DFT results

| formula | space group | theory | least pitch of two waveguides at 1550 nm [nm] |
|---|---|---|---|
| monoclinic Ag₂CdSiSeS₃ | #8 | MPB, on r2SCAN+rVV10 with the gap of HSE06 | 1642 |
| rhombohedral InSe | #160 | MPB, on r2SCAN with the gap of HSE06 | 1278 |